- α-cristobalite SiO2(101) surface with 4.9 single silanol groups/nm², reaction O-H* + SiHMe3 → O-SiMe3* + H2 (first ligand exchange), calculated in a cell of 1.63 square nanometers: transition-state theory on HSE06-D3(BJ)//r2SCAN+rVV10 with a CCSD(T) cluster correction (remark: r2SCAN+rVV10 missed its lab check on barriers) common logarithm of the reaction rate in s⁻¹ per open site under 1 Torr of reactant gas at 100 °C -17.1, common logarithm of the reaction rate in s⁻¹ per open site under 1 Torr of reactant gas at 200 °C -13.3, common logarithm of the reaction rate in s⁻¹ per open site under 1 Torr of reactant gas at 300 °C -10.7, common logarithm of the reaction rate in s⁻¹ per open site under 1 Torr of reactant gas at 400 °C -8.9, log10 surface reaction rate constant (s⁻¹, from the adsorbed state, 100 °C) -11.4, log10 surface reaction rate constant (s⁻¹, from the adsorbed state, 200 °C) -6.5